Calculations on K2CdU2Se6 [C2/m] with r²SCAN+rVV10 yield a calculated band gap of the insulating spin channel of 2.68 eV.
Calculations on CmZr2F12 [C2/m] with r²SCAN yield a calculated band gap of the insulating spin channel of 3.70 eV.
With r²SCAN+U, we obtain for Fe5Ba7Ge2O20 [R-3m] a calculated band gap of the insulating spin channel of 1.77 eV.
Calculations on AmCuFr2Br6 [Fm-3m] with r²SCAN+rVV10 yield a calculated band gap of the insulating spin channel of 3.39 eV.
With r²SCAN, we obtain for CuMn3Cr8S16 [R3m] a calculated band gap of the insulating spin channel of 1.65 eV.
With r²SCAN, we obtain for RhAg7F12 [R-3] a calculated band gap of the insulating spin channel of 1.63 eV.
Calculations on Os6La4O19 [I23] with r²SCAN yield a calculated band gap of the insulating spin channel of 0.36 eV.
With r²SCAN, we obtain for K3Li2ScF9 [P-3m1] a calculated band gap of the insulating spin channel of 7.79 eV.
Calculations on LiAm2Br6 [C2/m] with r²SCAN+rVV10 yield a calculated band gap of the insulating spin channel of 4.37 eV.
With r²SCAN+U+rVV10, we obtain for Tl2CrBr4 [I4/mmm] a calculated band gap of the insulating spin channel of 3.63 eV.
With r²SCAN, we obtain for Cu3LaLi4F12 [Im-3] a calculated band gap of the insulating spin channel of 4.74 eV.
With r²SCAN, we obtain for NaLi2C2O6 [P-1] a calculated band gap of the insulating spin channel of 6.66 eV.
Calculations on Np2K5F12 [C2/m] with r²SCAN yield a calculated band gap of the insulating spin channel of 6.62 eV.
With r²SCAN+U, we obtain for NbNiO4 [C2/m] a calculated band gap of the insulating spin channel of 2.82 eV.
Calculations on Pr5Fe2O12 [C2/m] with r²SCAN+U (remark: 4f levels left out) yield a calculated band gap of the insulating spin channel of 1.91 eV.
With r²SCAN, we obtain for KEu4F10 [I4/m] a calculated band gap of the insulating spin channel of 7.73 eV.